Calculated properties

| crystal | case | functional | remark | E_a,fwd, largest local-minimum-to-saddle rise [eV] | apparent barrier referenced to separated reactants [eV] | ΔE‡_rev, largest rise from a minimum to a saddle [eV] | overall energy barrier including desorption (largest rise from any state to a later one) [eV] |
|---|---|---|---|---|---|---|---|
| α-cristobalite SiO2(101) with 4.9 single silanols per nm² | reaction O-Ni(acac)* + N2H4 → O-Ni(NHNH2)* + Hacac (co-reactant's ligand exchange; following O-H* + Ni(acac)2 → O-Ni(acac)* + Hacac; the grafted Ni is bonded to one O and one OH of the surface), 1.63 nm² cell | RPBE//r2SCAN+rVV10 | r2SCAN+rVV10 missed its lab check on barriers; a spin crossing wasn't calculated | 1.18 | 0.25 | 0.18 | 1.18 |